Computed values

yttrium monoselenide in P63/mmc, no. 194
functional: r2SCAN meta-GGA
density: 5.78 g/cm³
energy above competing phases: -28 meV/atom
cohesive energy: 5.34 eV/atom
states at Fermi level: 0.29 per eV per atom

Mg2Ni2Ta2O9 in P3c1, no. 158
functional: r2SCAN+U
density: 6.96 g/cm³
energy above competing phases: 15 meV/atom